Calculated properties

ωB97M-V/SMD//B3LYP-D4 gives TS2 for the aqueous H<sub>2</sub>SO<sub>4</sub> cleavage of the Ti-N bond in the Ti(OH)<sub>3</sub>-NHTi(OH)<sub>3</sub> cluster modelling an oxidized Ti nitride surface (3 further explicit waters, etchant at 1 mol/L, its parts already together, a path on which the metal first binds the new group; at this point: Ti-O forms) a Ti-O Wiberg bond order (forming bond) of 0.11.